Calculated properties

r2SCAN meta-GGA predicts that the Si–Mg complex (Si_{B}–Mg_{B}) in hexagonal BN (at the measured lattice, charge 0, atom: N with 1 B at 1.39 Å, 1 Si at 1.61 Å and 1 Mg at 1.97 Å, 1.6 Å from the defect) has a ground-state q_Bader(N) of -2.23 e and a N Bader charge variation ΔQ with respect to the perfect lattice of -0.01 e.